First-principles data

Task: estimate the r2SCAN result for a dangling bond of O3≡Ge• type near the Ge(111)/GeO2 interface (5.9 Å into the amorphous GeO2 from interface 2) (remark: one site in one model; its depth differs with its charge; the same calculation in HSE06 missed its lab check).
Answer: E(+1/0) − EV, with EV of Ge 0.13 eV

Q: What does r2SCAN give for H_i in the interfacial region of Al2O3 on Ge(001) (0.2 Å into the Ge from interface 1, the upper (001) face of Ge against Al2O3, bonded to 1 O at charge +1, bonded to 1 Ge at charge -1) (remark: one site in one model; one charge is only metastable; its depth differs with its charge; the same calculation in HSE06 missed its lab check)?
A: The E(+1/-1) − EV, with EV of Ge is 0.58 eV.

Q: What does r2SCAN give for a vacant Ge site near the boundary between SiO2 and a Ge(001) substrate (3.4 Å into the Ge from interface 1, at a site bonded to 4 Ge) (remark: one site in one model; one charge is only metastable; a nearby site is lower; a lower state of another sort isn't counted; not converged with the cell's size; the same calculation in HSE06 missed its lab check)?
A: The E(+1/0) − EV, with EV of Ge is -0.21 eV and the E(0/-1) − EV, with EV of Ge is -0.32 eV.

Task: estimate the HISS result for a vacant Ge site near the boundary between HfO2 and a Ge(001) substrate (3.2 Å into the Ge from interface 1, the upper (001) face of Ge against HfO2, at a site bonded to 4 Ge) (remark: one site in one model; includes a wider rearrangement of the stack; an unsure charge correction; the same calculation in HSE06 missed its lab check).
Answer: E(+4/+3) − EV, with EV of Ge 0.01 eV, E(+3/+2) − EV, with EV of Ge 0.22 eV and E(+2/+1) − EV, with EV of Ge 0.71 eV